Q: What does r2SCAN+rVV10 give for the band of the bend of OH bonded to two Al (the highest in wavenumber of 4 such; one mode per cell) at the reacting site after the step O-H* + HfCl4 → O-HfCl3* + HCl on a-Al2O3 surface at a coverage of 7.2 OH/nm² (1.1 nm² per periodic cell) (remark: such values missed their lab check in r2SCAN+rVV10; one small patch, and a learned potential made the glass; other bonds also changed, which the equation doesn't show; the product may have lower forms)?
A: The wave number (harmonic) is 1308 cm-1 and the harmonic frequency with H replaced by D is 963 cm-1.

Q: What does rev-vdW-DF2 give for the band of the antisymmetric stretch of H bonded to Ru and Si (mixed with the symmetric stretch of H bonded to Ru and Si; bend of SiH bonded to three Ru; one mode per cell) at the reacting site before the step Cl* + SiH3* → SiH3Cl (earlier: SiH3Cl dissociates at its bond to Cl) on bare Ru(0001) (1.0 nm² cell) (remark: such values missed their lab check in r2SCAN+rVV10)?
A: The wave number (harmonic) is 784 cm-1.

Task: estimate the PBEsol result for the band of the symmetric Ge-H stretch of GeH3 bonded to Si (2 modes per cell) at the reacting site after the step Ge2H6(g) → GeH3* + GeH3* (at the two atoms of one dimer (bare Si and bare Si)) on otherwise H-terminated Si0.5Ge0.5(001)-(2×1) (2.5 nm² per periodic cell) (remark: the product may have lower forms).
Answer: harmonic vibrational frequency (intensity-weighted average) 2056 cm-1

Q: What does PBEsol give for the band of the bend of OH bonded to two Zn (mixed with the bend of OH bonded to Ga and In; the lower in wavenumber of 2 such; one mode per cell) at the reacting site after the step O-H* + O-WF5* → (O)2WF4* + HF (earlier: WF6 binds at O-H and loses F as HF) on a-InGaZnO4 surface at a coverage of 6.9 OH/nm² (1.2 nm² per periodic cell) (remark: such values missed their lab check in r2SCAN+rVV10; one small patch, and a learned potential made the glass; the product may have lower forms)?
A: The wave number (harmonic) is 734 cm-1.

Q: What does r2SCAN+rVV10 give for the band of the Si-O stretch of OH bonded to Si (mixed with the bend of OH bonded to Si; motion of the slab's own bonds; the lower in wavenumber of 2 such; 2 modes per cell) at the reacting site after the step Hf-O-H* + HfCl4 → Hf-O-HfCl3* + HCl (earlier: HfCl4 binds at O-H and loses Cl as HCl, then H2O replaces the grafted group's Cl with OH, releasing HCl (three times)) on α-cristobalite SiO2(101) with a single-silanol density of 4.9 nm⁻² (1.6 nm² per periodic cell) (remark: such values missed their lab check in r2SCAN+rVV10; the product may have lower forms)?
A: The harmonic vibrational frequency (intensity-weighted average) is 905 cm-1.

Q: What does rev-vdW-DF2 give for the band of the C-C stretch of CH3 bonded to C (mixed with the rock of CH3 bonded to C; one mode per cell) at the reacting site after the step Ge-H* + Hf(NEtMe)4 → Ge-NEtMe* + HfH(NEtMe)3 on hydrogen-terminated germanium (100)-(2×1) with one hydrogen atom at each end of every dimer (1.3 nm² per periodic cell) (remark: the product may have lower forms)?
A: The wave number (harmonic) is 1043 cm-1.

Q: What does rev-vdW-DF2 give for the band of the up-and-down vibration of H bonded to three Ir (mixed with the in-plane vibration of H bonded to three Ir; one mode per cell) at the reacting site before the step SiH3* → SiH2* + H* (earlier: SiH4 dissociates at its bond to H) on bare Ir(111) surface (1.0 nm² per periodic cell) (remark: such values missed their lab check in r2SCAN+rVV10; one H had left the Si atom beforehand, which the equation doesn't show)?
A: The wave number (harmonic) is 1294 cm-1.

Q: What does HSE06 at r2SCAN's lattice give for the (H_i + Al_La) complex in hexagonal lanthana [P-3m1] (charge +1, C1 but nearly Cs symmetry, local vibrational mode: the 2nd highest of 7, a bend or wag of H across its bond to O)?
A: The wave number within the harmonic approximation is 816 cm-1.

Task: estimate the r2SCAN+rVV10 result for the band of the bend of NH bonded to two Si (2 modes per cell) at the reacting site before the step N-H* + Hf(NMe2)4 → N-Hf(NMe2)3* + HNMe2 on β-Si3N4(10-10) with 4.5 NH2 and 4.5 NH per nm² (1.3 nm² cell) (remark: such values missed their lab check in r2SCAN+rVV10).
Answer: harmonic vibrational frequency (intensity-weighted average) 1167 cm-1 and harmonic frequency with H replaced by D 972 cm-1

Task: estimate the r2SCAN result for B on Ga's site next to interstitial H in zinc-blende GaAs [F-43m] (charge +1, Cs symmetry, local vibrational mode: the 6th highest of 6, a bend or wag of H across its bonds to As and Ga) (remark: the structure may be metastable in r2SCAN).
Answer: wave number within the harmonic approximation 414 cm-1 and harmonic vibrational frequency of the deuterated defect (H → D) 313 cm-1

Task: estimate the r2SCAN result for P on Ge's site next to Y on Ge's site in α-quartz GeO2 [P3121] (charge 0, C1 symmetry, local vibrational mode: the 6th highest of 9, in a phonon gap) (remark: its lab check passed, but had no case like this).
Answer: wave number within the harmonic approximation 660 cm-1 and harmonic LVM frequency with one ¹⁶O located 1.56 Å from the defect P replaced by ¹⁸O 648 cm-1

Task: estimate the PBEsol at r2SCAN's lattice result for the (H_i + C_O) complex in ferroelectric orthorhombic hafnia (charge +3, at a 3-fold site of O, C1 symmetry, local vibrational mode: the 3rd highest of 5, a bend or wag of H across its bond to C).
Answer: wave number within the harmonic approximation 1136 cm-1

Task: estimate the PBEsol result for the band of the bend of SiH bonded to three Si (8 modes per cell) beside the reacting site before the step GaCl3(g) → GaCl2* + Cl* (at two bonded surface atoms (bare Si and bare Si)) on Si(110) surface with all other sites capped by H (1.3 nm² per periodic cell).
Answer: harmonic vibrational frequency (intensity-weighted average) 589 cm-1

Task: estimate the PBEsol at r2SCAN's lattice result for the (Sn_In + N_O) complex in bixbyite indium(III) oxide [Ia-3] (charge +1, C1 symmetry, local vibrational mode: the only one) (remark: its lab check passed, but had no case like this; may lie within the host's longitudinal optical band).
Answer: wave number within the harmonic approximation 627 cm-1

Task: estimate the rev-vdW-DF2 result for the band of the bend of CH bonded to two C and W (mixed with the C-C stretch of CH bonded to two C and W; the highest in wavenumber of 7 such; 3 modes per cell) at the reacting site after the step aniline → NHPh* + H* (aniline dissociates at a bond to H) on bare W(110) surface (1.1 nm² per periodic cell) (remark: such values missed their lab check in r2SCAN+rVV10; the product may have lower forms).
Answer: harmonic vibrational frequency (intensity-weighted average) 1315 cm-1

Q: What does HSE06-D3(BJ) give for the band of the rock of CH3 bonded to Si (mixed with the antisymmetric Si-C stretch of CH3 bonded to Si; the 3rd highest in wavenumber of 3 such; one mode per cell) at the reacting site after the step SiMe3(NMe2) → SiMe3* + NMe2* on adsorbate-free MgO(100) (1.4 nm² per periodic cell) (remark: such values missed their lab check in r2SCAN+rVV10; the product may have lower forms)?
A: The wave number (harmonic) is 699 cm-1.

Task: estimate the r2SCAN+rVV10 result for the band of the rock of NH2 bonded to two Mo (mixed with the twist of NH2 bonded to two Mo; the higher in wavenumber of 2 such; one mode per cell) at the reacting site after the step NH3 → NH2* + H* (NH3 dissociates at a bond to H) on Mo(110)-(2×1)-O with O in threefold hollows at half-monolayer coverage (1.1 nm² per periodic cell) (remark: such values missed their lab check in r2SCAN+rVV10; the product may have lower forms).
Answer: wave number (harmonic) 723 cm-1 and harmonic frequency with H replaced by D 527 cm-1

Q: What does HSE06 at r2SCAN's lattice give for Cd on Ga's site next to interstitial Be in wurtzite GaN [P63mc] (charge +1, C1 but nearly Cs symmetry, local vibrational mode: the 2nd highest of 7)?
A: The wave number within the harmonic approximation is 838 cm-1.

Task: estimate the RPBE at r2SCAN's lattice result for the (H_i + Ga_Al) complex in 2H-aluminum nitride (charge -1, Cs symmetry, local vibrational mode: the 3rd highest of 3).
Answer: wave number within the harmonic approximation 1346 cm-1

Task: estimate the PBEsol at r2SCAN's lattice result for the (Vac_P + C_P) complex in zinc-blende indium(III) phosphide (charge +2, Cs symmetry, local vibrational mode: the highest of 3, mainly a stretch of In-C).
Answer: harmonic wavenumber for a supercell of 64 lattice sites with single-k-point sampling 576 cm-1

Q: What does PBEsol at r2SCAN's lattice give for the (H_i + Be_Ga) complex in CuAu-I ordered GaInAs2 [P-4m2] (In and Ga in alternate (001) planes (the real alloy is mostly random), charge 0, Cs symmetry, local vibrational mode: the 2nd highest of 6) (remark: the cell may be too small)?
A: The harmonic wavenumber for a supercell of 64 lattice sites with single-k-point sampling is 532 cm-1.

Q: What does HSE06 at r2SCAN's lattice give for the H_i defect in rhombohedral LAO (charge -1, Ci symmetry, local vibrational mode: the 3rd highest of 3)?
A: The harmonic wavenumber for a supercell of 80 lattice sites with single-k-point sampling is 1099 cm-1.

Q: What does HSE06 at r2SCAN's lattice give for Al on Zn's site in ZnTe [F-43m] (charge +1, Td symmetry, local vibrational mode: the only one, 3-fold degenerate)?
A: The harmonic wavenumber for a supercell of 64 lattice sites with single-k-point sampling is 311 cm-1.

Task: estimate the PBEsol at r2SCAN's lattice result for the (O_i + O_i) complex in beta-gallium(III) oxide (charge 0, at a 3-fold site of O, C1 but nearly Cs symmetry, local vibrational mode: the highest of 2, mainly a stretch of O-O) (remark: its lab check passed, but had no case like this).
Answer: harmonic wavenumber for a supercell of 80 lattice sites with single-k-point sampling 951 cm-1